Calculated properties

| Crystal | Case | Theory | Remark | Result |
|---|---|---|---|---|
| gaseous Mo(acac)3 | name: tris(acetylacetonato)molybdenum | binary-encounter-Bethe (BEB) theory on Hartree-Fock orbitals with an ωB97M-V threshold | not checked against measurements | total electron ionization (EI) cross-section maximum 46.8 Å²; electron energy at the ionization cross section maximum 82 eV |
| hydroxylated α-Al2O3(0001) termination with 15.3 μ-OH/nm² | Cl atom (in BCl; bonded to B) of the adsorbed product of the step O-H* + O-BCl2* → (O)2BCl* + HCl (earlier: BCl3 binds at O-H and loses Cl as HCl), adsorbed at an areal density of 0.73/nm² | PBEsol ΔSCF on r²SCAN+rVV10 geometries | not checked against measurements; the product may have lower forms | Cl 2p3/2 binding energy shift relative to Cl bonded to B in gas-phase BCl3 -4.30 eV |